Computed values

Task: estimate the DFT-r2SCAN result for PdPt<sub>5</sub>Ge<sub>3</sub> (Amm2, orthorhombic).
Answer: density ρ 15.55 g/cm^3, nearest-neighbor distance averaged over all atoms 2.499 angstrom, unit-cell parameter a 3.633 angstrom, b 11.56 angstrom, c lattice constant 6.611 angstrom and mean bond length at the Pt site for 10-fold coordination 2.774 angstrom

Task: estimate the DFT-r2SCAN result for Ag<sub>2</sub>Au<sub>3</sub>In (C2, monoclinic).
Answer: density ρ 14.12 g/cm^3, nearest-neighbor distance averaged over all atoms 2.897 angstrom, unit-cell parameter a 8.887 angstrom, b 5.065 angstrom, c lattice constant 5.599 angstrom and β (conventional cell) 120.7 °

Task: estimate the DFT-r2SCAN result for YScNb<sub>2</sub>O<sub>8</sub> (P2, monoclinic).
Answer: density ρ 5.150 g/cm^3, nearest-neighbor distance averaged over all atoms 1.954 angstrom, unit-cell parameter a 5.006 angstrom, b 5.587 angstrom, c lattice constant 5.172 angstrom and β (conventional cell) 93.74 °

Q: What does DFT-r2SCAN give for LaYTe2O2 (Aea2)?
A: The density ρ is 6.403 g/cm^3, the nearest-neighbor distance averaged over all atoms is 2.492 angstrom, the unit-cell parameter a is 6.228 angstrom, the b is 6.248 angstrom, the c lattice constant is 13.73 angstrom and the mean bond length at the La site for 4-fold coordination is 2.441 angstrom.

Q: What does DFT-r2SCAN give for HfMo<sub>3</sub>S<sub>4</sub>Te<sub>2</sub>Se<sub>2</sub> (Cm, monoclinic)?
A: The density ρ is 6.237 g/cm^3, the nearest-neighbor distance averaged over all atoms is 2.489 angstrom, the unit-cell parameter a is 12.23 angstrom, the b is 7.267 angstrom, the c lattice constant is 7.165 angstrom and the β (conventional cell) is 122.6 °.

Q: What does DFT-r2SCAN give for Ag<sub>6</sub>Ga<sub>4</sub>Al<sub>2</sub>Se<sub>9</sub>S<sub>3</sub> (P1, triclinic)?
A: The density ρ is 5.197 g/cm^3, the nearest-neighbor distance averaged over all atoms is 2.390 angstrom, the unit-cell parameter a is 5.880 angstrom, the b is 5.998 angstrom, the c lattice constant is 16.71 angstrom and the mean bond length at the Se site for 4-fold coordination is 2.540 angstrom.

Task: estimate the DFT-HSE06 result for Pb<sub>2</sub>SnMgTeS<sub>3</sub> (P-1, triclinic).
Answer: density ρ 6.193 g/cm^3, nearest-neighbor distance averaged over all atoms 2.766 angstrom, unit-cell parameter a 7.420 angstrom, b 8.245 angstrom, c lattice constant 8.282 angstrom and mean bond length at the Te site for 6-fold coordination 3.054 angstrom

Task: estimate the DFT-r2SCAN result for Mo<sub>2</sub>InGaO<sub>8</sub> (C2, monoclinic).
Answer: density ρ 6.348 g/cm^3, nearest-neighbor distance averaged over all atoms 1.913 angstrom, unit-cell parameter a 6.900 angstrom, b 11.09 angstrom, c lattice constant 4.830 angstrom and β (conventional cell) 134.4 °

Q: What does DFT-r2SCAN give for MgIn<sub>4</sub>GaO<sub>8</sub> (R3m, rhombohedral)?
A: The density ρ is 6.238 g/cm^3, the nearest-neighbor distance averaged over all atoms is 2.081 angstrom, the unit-cell parameter a is 6.409 angstrom, the c lattice constant is 15.30 angstrom, the mean bond length at the Ga site for 4-fold coordination is 2.048 angstrom and the mean bond length at the In site for 4-fold coordination is 2.179 angstrom.

Task: estimate the DFT-r2SCAN result for Cu<sub>6</sub>Ru<sub>6</sub>Nb<sub>3</sub>Ir (P3m1, trigonal).
Answer: density ρ 10.95 g/cm^3, nearest-neighbor distance averaged over all atoms 2.562 angstrom, unit-cell parameter a 5.479 angstrom, c lattice constant 8.507 angstrom, mean bond length at the Ir site for 12-fold coordination 2.710 angstrom and mean bond length at the Nb site for 12-fold coordination 2.713 angstrom

Q: What does DFT-r2SCAN give for Tl<sub>4</sub>Ga<sub>4</sub>S<sub>6</sub>TeSe (Cm, monoclinic)?
A: The density ρ is 6.200 g/cm^3, the nearest-neighbor distance averaged over all atoms is 2.486 angstrom, the unit-cell parameter a is 9.906 angstrom, the b is 7.811 angstrom, the c lattice constant is 11.41 angstrom and the β (conventional cell) is 114.8 °.

Q: What does DFT-r2SCAN give for La<sub>2</sub>CuPd<sub>5</sub>Ni<sub>4</sub> (Cmmm, orthorhombic)?
A: The density ρ is 9.351 g/cm^3, the nearest-neighbor distance averaged over all atoms is 2.600 angstrom, the unit-cell parameter a is 5.374 angstrom, the b is 8.962 angstrom, the c lattice constant is 8.172 angstrom and the mean bond length at the Pd site for 8-fold coordination is 2.605 angstrom.